First-principles data

Ga DB backed by three As atoms near the In0.5Ga0.5As(110)/Al2O3 interface, 1.2 Å into the In0.5Ga0.5As from interface 1, the upper (110) face of In0.5Ga0.5As against Al2O3, total charge 0, reaction: Ga-H + H′2 → Ga-H′ + HH′ | hybrid DFT (HSE06) (remark: one path at one site in one model; not checked against measurements) | energy of the initial state relative to the neutral passivated site alone and H2 in the gas: 0.63 eV | energy of the transition state relative to the neutral passivated site alone and H2 in the gas: 1.33 eV | energy of the final state relative to the neutral passivated site alone and H2 in the gas: 0.15 eV
β-Ga2O3 (C2/m), C on O's site next to Fe on Ga's site, charge +3, spin 2, on the Ga site with 6 O at a mean 2.00 Å and the O site with 3 Ga at a mean 1.87 Å, about Cs symmetry, nucleus: O with 3 Ga at 1.87 to 2.09 Å and 1 Fe at 2.15 Å, 2.15 Å from the atom with the most spin | hybrid DFT (HSE06) | isotropic ¹⁷O hyperfine coupling a: -11.2 MHz | axial ¹⁷O hyperfine coupling b (A∥ = a + 2b): -2.70 MHz | quadrupole coupling eQVzz/h of ¹⁷O: 3.39 MHz | field-gradient asymmetry η: 0.64 | net spin on the atom (in its Voronoi cell): 0.058 electrons | net s spin on the atom (in its PAW sphere): 0.005 electrons
yttrium-doped Hf0.25Zr0.75O2, antipolar orthorhombic phase (Pbca), 6.25% of cation sites doped, 1.56% of oxygen sites vacant as compensation, stress-free, one quasi-random Zr23Hf7Y2O63 cell | DFT (PBEsol) | shortest edge of the pseudocubic cell: 5.031 Å | middle edge of the pseudocubic cell: 5.093 Å | longest edge of the pseudocubic cell: 5.252 Å
orthorhombic TiSi2 (Cmcm), boron trapped by the silicon vacancy, the lowest of the inequivalent Si sites, B next to 2 Si and 6 Ti | PBEsol on rescaled r²SCAN geometries (remark: not checked against measurements) | binding energy of interstitial B to the vacancy (positive if they attract, without zero-point energy): 2.86 eV | binding energy of interstitial B to the vacancy (positive if they attract, with zero-point energy from r2SCAN): 2.91 eV
CoAl (Pm-3m), randomly placed Al atoms on Co sites, 11.8 per 100 lattice sites, or 24% of the Co sites, begun with parallel moments | DFT (PBEsol) | density of states at the Fermi level: 0.46 states/(eV atom)
A-type La2O3, vacancy–Y complex (Vac_O–Y_La), charge +1, spin 1/2, on the O site with 6 La at a mean 2.73 Å, about Cs symmetry, nucleus: La with 6 O at 2.31 to 2.76 Å, 3.89 Å from the atom with the most spin, mean of 2 alike | r²SCAN on HSE06 geometries (remark: the isotropic part lacks core polarization) | isotropic ¹³⁹La hyperfine coupling a: 136 MHz | axial ¹³⁹La hyperfine coupling b (A∥ = a + 2b): 20.2 MHz
GaAs(110) surface with each top-layer Ga capped by one OH and each top-layer As by one H, band of the bend of OH bonded to Ga (mixed with the rock of CH3 bonded to Si; the lower in wavenumber of 2 such; 2 modes per cell) at the reacting site after the step O-H* + SiMe3(NMe2) → O-SiMe3* + HNMe2, 1.4 nm² cell | DFT (PBEsol) (remark: the product may have lower forms) | harmonic wavenumber (intensity-weighted mean): 825 cm-1
monoclinic HfO2 (P21/c), Si–Nb complex (Si_Hf–Nb_Hf), charge +1, atom: Nb with 7 O at 1.94 to 2.25 Å, part of the defect | PBEsol ΔSCF on r²SCAN geometries (remark: such values missed their lab check, which had only other elements) | core-level Nb 3d binding-energy shift (relative to Nb on Hf's site at charge +1): -0.32 eV
cubic RuSi (Pm-3m), Fe solute, rich limits set by the pure elements or spontaneous vacancies, ignoring other compounds | PBEsol on r²SCAN geometries (remark: the same calculation in r2SCAN missed its lab check; this route is in doubt) | equilibrium activation energy of diffusion by Ru vacancies, from its most stable site (Ru-rich): 5.31 eV | equilibrium activation energy of diffusion by Ru vacancies, from its most stable site (Si-rich): 4.39 eV
tetragonal SrTiO3 (I4/mcm), Al on Ti's site, net spin 2 μB at charge +1 and 1 μB at charge 0 | DD-r²SCAN (remark: one charge is never the lowest (negative U); depends on the cell's size; may include a distortion of the host itself; from an extrapolated curve; such values missed their lab check) | relaxation energy (charge +1, from the geometry of charge 0): 1.06 eV | Huang Rhys factor (charge +1, from the geometry of charge 0): 23
hydroxylated m-ZrO2(-111) slab carrying 2.3 terminal OH, 2.3 bridging OH and 2.3 H2O per square nanometre, reaction O-H* + WF6 → O-WF5* + HF (first ligand exchange), 1.33 nm² cell | r²SCAN+rVV10 | length of the new W-O bond in the product: 1.77 Å
cubic Ni (335) surface (Fm-3m), unreconstructed, vicinal to (111) | DFT (PBEsol) (remark: not checked against measurements) | work function: 4.97 eV [lab value: Ni (Fm-3m): work function = 5.15 eV (clean metal electrode)]
α-cristobalite SiO2(101) surface with 4.9 single silanol groups/nm², reaction O-WF3(OH)2* + H2O → O-WF2(OH)3* + HF (co-reactant's ligand exchange; following O-H* + WF6 → O-WF5* + HF and then O-WF5* + H2O → O-WF4(OH)* + HF and then O-WF4(OH)* + H2O → O-WF3(OH)2* + HF; the grafted W is bonded to one O of the surface), 1.63 nm² cell | transition-state theory on RPBE//r²SCAN+rVV10 (remark: r2SCAN+rVV10 missed its lab check on barriers; a higher saddle may lie on the way) | log10 of the rate constant of crossing the barrier in s⁻¹ (from the adsorbed state, 300 °C): 2.2 | log10 of the rate constant of crossing the barrier in s⁻¹ (from the adsorbed state, 400 °C): 3.7
gaseous Mo(CO)5(thf), name: pentacarbonyl(tetrahydrofuran)molybdenum | binary-encounter-Bethe (BEB) theory on G0W0 levels//ωB97X-D3(BJ) (remark: not checked against measurements) | peak total electron-impact ionization cross section: 34.2 Å² | electron energy at the peak of the ionization cross section: 82 eV
porous OSG (SiCOH) with CH3/Si = 2/3 (Si27C18O45H54 cell), reaction Si-O + H2S → Si-SH + H-O of one molecule with one Si-O bond, at one 1.61 Å bond picked for a low transition state, with the attacked Si bonded to 4 O, and the leaving O to 2 Si at an angle of 146° to the bond | rev-vdW-DF2 on r²SCAN+rVV10 geometries (remark: not checked against measurements; the glass is a bond-switching model) | energy of the molecule beside the bond before it reacts (relative to the free gas and the empty glass): -0.37 eV
P substituting for Sc at the coincidence interface of Al3Sc(111) with Ti(0001), one solute atom per 0.87 nm², matched at 1:4 surface cells, rotated by 0°, Ti strained by -1.6% and -1.6% | DFT (PBEsol) (remark: the same calculation in r2SCAN missed its lab check; an idealized interface, with no sites tried inside the Ti; the conductor would break within itself first) | Rice-Wang change in the work of separation per solute atom (negative if embrittling) (solute on the Al3Sc fracture surface): 1.10 eV